Formula; Space group; System; Functional; Result
tetragonal HfSb2; I4/mmm; -; DFT (PBEsol); "phonon-limited basal-plane resistivity at room temperature 13.49 μΩ-cm; phonon contribution to the c-axis resistivity at room temperature 12.47 μΩ-cm; electron-phonon coupling parameter 0.463; 300 K electron mean free path 9.714 nm"
tetragonal MoCu3; P4/mmm; -; DFT (PBEsol); "phonon-limited basal-plane resistivity at room temperature 7.094 μΩ-cm; electron-phonon coupling parameter 0.369; 300 K electron mean free path 11.48 nm"
hexagonal YLaNi4Ga2; P-6m2; -; r2SCAN meta-GGA; "phonon-limited basal-plane resistivity at room temperature 17.76 μΩ-cm; phonon contribution to the c-axis resistivity at room temperature 39.19 μΩ-cm; electron-phonon coupling parameter 0.412; 300 K electron mean free path 5.478 nm"
tetragonal MgPt4AgSb; P4/mmm; -; r2SCAN meta-GGA; "phonon-limited basal-plane resistivity at room temperature 8.051 μΩ-cm; phonon contribution to the c-axis resistivity at room temperature 6.633 μΩ-cm; electron-phonon coupling parameter 0.190; 300 K electron mean free path 20.07 nm"
hexagonal ordered Nb2In0.5Al0.5C; P-6m2; -; r2SCAN meta-GGA; "phonon-limited basal-plane resistivity at room temperature 17.75 μΩ-cm; phonon contribution to the c-axis resistivity at room temperature 78.33 μΩ-cm; electron-phonon coupling parameter 0.406; 300 K electron mean free path 6.397 nm"
hexagonal Zr4AlAsN2; P-6m2; with the lattice vectors of Ti4AlAsN2; DFT (PBEsol); "phonon-limited basal-plane resistivity at room temperature 21.27 μΩ-cm; phonon contribution to the c-axis resistivity at room temperature 26.50 μΩ-cm; electron-phonon coupling parameter 0.281; 300 K electron mean free path 10.04 nm"
tetragonal MgCoB; P4/nmm; -; r2SCAN meta-GGA; "phonon-limited basal-plane resistivity at room temperature 11.28 μΩ-cm; phonon contribution to the c-axis resistivity at room temperature 31.47 μΩ-cm; electron-phonon coupling parameter 0.224; 300 K electron mean free path 14.14 nm"
Sr2CdCu; R3m; -; r2SCAN meta-GGA; "phonon-limited basal-plane resistivity at room temperature 17.22 μΩ-cm; phonon contribution to the c-axis resistivity at room temperature 17.45 μΩ-cm; electron-phonon coupling parameter 0.280; 300 K electron mean free path 10.54 nm"